Calculations on Sc2SeTe (space group R-3m) with PBEsol (remark: doubtful) yield a resistivity times mean free path, ρλ (along c) of 53.28 10⁻¹⁶ Ω m².
With PBEsol, we obtain for Zr2Cd (space group P63/mmc) a resistivity times mean free path, ρλ (along c) of 9.682 10⁻¹⁶ Ω m².
Calculations on YAu2Si2 (space group I4/mmm, No. 139) with PBEsol yield a resistivity times mean free path, ρλ (along c) of 14.37 10⁻¹⁶ Ω m².
With PBEsol, we obtain for Cd3ZnIn2 (space group P4/mmm) a resistivity times mean free path, ρλ (along c) of 9.409 10⁻¹⁶ Ω m².